DFT results

Q: What does optB88-vdW give for Nb2WCrN4 in Fmm2?
A: The net magnetic moment μ is 0.2 μB/atom.

Task: estimate the DFT (r2SCAN) result for MnFe3Ni3Co in Pmm2.
Answer: net magnetic moment μ 2.0 μB/atom

Q: What does rev-vdW-DF2 give for CdI2-type FeI2 (-4.5% equibiaxial strain in (0001), other strain components zero)?
A: The net magnetic moment μ is 0.0 μB/atom.

Q: What does rev-vdW-DF2 give for MnBi2Te4 in R-3m ((0001) plane strained biaxially by +1.5%)?
A: The net magnetic moment μ is 0.7 μB/atom.

Q: What does DFT-PBEsol give for FeRhGe in P-62m (shear strain of +2.25% between the [11-20] and [1-100] directions)?
A: The net magnetic moment μ is 1.0 μB/atom.

Task: estimate the revTPSS result for CrVO4-type FeVO4 (remark: not the ground state).
Answer: net magnetic moment μ 0.8 μB/atom

Q: What does DFT-PBEsol give for monoclinic NaNiO2 ((001) plane strained biaxially by -3.6%)?
A: The net magnetic moment μ is 0.2 μB/atom.

Q: What does rVV10 give for Ge2V2Te5 in P-3m1?
A: The net magnetic moment μ is 0.5 μB/atom.

Q: What does HSE03 give for α-FePO4 in P3121 (remark: not the ground state)?
A: The net magnetic moment μ is 0.8 μB/atom.

Q: What does DFT (r2SCAN) give for Ba6Cr2W3O18 in R-3m?
A: The net magnetic moment μ is 0.0 μB/atom.

Task: estimate the PBE+U result for Co3Nb4O12F2 in R-3m.
Answer: net magnetic moment μ 0.1 μB/atom

Q: What does DFT-PBEsol give for Y2Ru2O7 in Fd-3m?
A: The net magnetic moment μ is 0.1 μB/atom.

Task: estimate the hybrid DFT (HSE06) result for TiMnS4 in P21/c.
Answer: net magnetic moment μ 0.5 μB/atom

Q: What does AM05+U give for Li3Fe3PdO8 in R-3m ((0001) plane strained biaxially by -0.8%)?
A: The net magnetic moment μ is 1.0 μB/atom.

In experiments on unstrained CoPt (tetragonal, P4/mmm), the saturation moment per atom is 1.18 μB.
Task: estimate the DFT-PBEsol result for L11 CoPt in R-3m ([0001] axis strained uniaxially by -4.5%).
Answer: net magnetic moment μ 1.1 μB/atom

Task: estimate the DFT (r2SCAN) result for Rb4YCoO5 in Cmcm.
Answer: net magnetic moment μ 0.0 μB/atom

Task: estimate the DFT-PBE result for GdCo2Si2 in I4/mmm ([001] axis strained uniaxially by +2.4%).
Answer: net magnetic moment μ 1.4 μB/atom

Task: estimate the DFT (LDA) result for TiNiSn in Amm2.
Answer: net magnetic moment μ 0.1 μB/atom

Q: What does DFT-PBE give for HfCo6Ge6 in P6/mmm?
A: The net magnetic moment μ is 0.0 μB/atom.

Task: estimate the DFT-PBEsol result for LaMn4Al8 in I4/mmm (-2.25% equibiaxial strain in (001), other strain components zero).
Answer: net magnetic moment μ 0.6 μB/atom

Task: estimate the DFT-PBEsol result for Fe2PtPd in Pmmm.
Answer: net magnetic moment μ 1.6 μB/atom

Task: estimate the DFT-PBE result for CoPtCu2 in Cmmm (keeping the CoNiCu2 lattice).
Answer: net magnetic moment μ 0.4 μB/atom

Q: What does DFT-PBEsol give for beta-Fe2PO5 ([110] axis strained uniaxially by +1%)?
A: The net magnetic moment μ is 0.0 μB/atom.

Task: estimate the DFT-PBE result for Fe2Co3Ni3 in P-4m2 ((001) plane strained biaxially by -1.6%).
Answer: net magnetic moment μ 1.5 μB/atom

Task: estimate the AM05 result for MgCoO2 in Pmmm ((100) plane strained biaxially by +2%).
Answer: net magnetic moment μ 0.0 μB/atom

Task: estimate the DFT-PBE result for Mo2Cr21B6 in Fm-3m.
Answer: net magnetic moment μ 0.0 μB/atom

Task: estimate the PBE+U result for Sr3Ca3V5O15 in P1.
Answer: net magnetic moment μ 0.3 μB/atom

Experiment gives unstrained Fe3Si (D0_3 (AlFe3 type), Fm-3m) a saturation moment per atom of 1.21 μB (6.5 K).
Task: estimate the DFT (r2SCAN) result for Fe3Si in Fm-3m (on the lattice of Fe3Ga).
Answer: net magnetic moment μ 1.7 μB/atom

Q: What does DFT (r2SCAN) give for fcc CrH2 (remark: not the ground state)?
A: The net magnetic moment μ is 1.1 μB/atom.

Task: estimate the DFT-PBE result for KCrS2 in R-3m (spins alternating (10-10) planes).
Answer: net magnetic moment μ 0.0 μB/atom

Q: What does revPBE give for Li2Cr3NbO8 in R-3m (keeping the Li2Ti3NbO8 lattice)?
A: The net magnetic moment μ is 0.6 μB/atom.

Q: What does DFT-PBE give for a sheet of CrTe2 (+0.8% uniaxial strain along a shortest lattice vector)?
A: The net magnetic moment μ is 0.8 μB/atom.